Computed values

We ran DFT (r2SCAN) on the (01-12) surface of TaN [P-6m2] (WC-type structure, 16.3 Å slab, cut between atomic planes 0.42 Å apart, with N outermost on one side and Ta on the other, reconstructed in a cell of 2.94 × 11.69 Å, on the side cut with Ta outermost, for the N atom 0.81 Å below the outermost atom) (remark: r2SCAN probably overstates the clean faces' magnetism) and found that its Bader charge is -1.62 e, its shortest N-Ta distance is 2.173 Å and its atomic magnetic moment is 0.01 μB.
We ran DFT (r2SCAN) on the (01-11) facet of SiO2 [P3_121] (α-quartz structure, 16.7 Å slab, with a stepped cut in a cell of 7.31 × 9.83 Å at 110°, on one of the slab's two faces, for the Si atom 1.26 Å below the outermost atom) (remark: the slab may have begun to change phase, so it may depend on the thickness; the clean faces are a reconstruction, which may need heat to form; may depend on the slab's thickness; the indices depend on the axes' setting, which may be turned 180° about c from the usual one) and found that its Bader charge is 3.23 e and its shortest Si-O distance is 1.611 Å.
We ran DFT (r2SCAN) on the (111) facet of BeSe [F-43m] (20.9 Å slab, with a stepped cut in a cell of 7.31 × 7.31 Å at 60°, on one of the slab's two faces, for the Be atom 2.33 Å below the outermost atom) (remark: may depend on the slab's thickness) and found that its Bader charge is 1.61 e and its shortest Be-Se distance is 2.25 Å.
When the (210) facet of Ir [Fm-3m] (15.5 Å slab, with a stepped cut in a cell of 4.71 × 7.19 Å at 77°, for the Ir atom 0.77 Å below the outermost atom) is calculated with DFT (r2SCAN), the Bader charge is -0.02 e and the shortest Ir-Ir distance is 2.619 Å.
We ran DFT (r2SCAN) on the (101) facet of VAl3 [I4/mmm] (D022 structure, 17.0 Å slab, with a stepped cut in a cell of 4.89 × 7.21 Å at 74°, for the Al atom 0.71 Å below the outermost atom) (remark: r2SCAN probably overstates the clean faces' magnetism) and found that its Bader charge is 0.02 e, its shortest Al-Al distance is 2.655 Å and its atomic magnetic moment is 0.04 μB.
We ran DFT (r2SCAN) on the (111) facet of SrO [Fm-3m] (17.9 Å slab, with a stepped cut in a cell of 7.30 × 7.30 Å at 60°, on one of the slab's two faces, for the outermost Sr atom) (remark: may depend on the slab's thickness) and found that its Bader charge is 1.48 e and its shortest Sr-O distance is 2.309 Å.
We ran DFT (r2SCAN) on the (10-10) facet of Cd [P6_3/mmc] (15.4 Å slab, cut between atomic planes 1.71 Å apart, reconstructed in a cell of 2.96 × 11.61 Å, for the Cd atom 0.95 Å below the outermost atom) (remark: may depend on the slab's thickness) and found that its Bader charge is 0.01 e and its shortest Cd-Cd distance is 2.918 Å.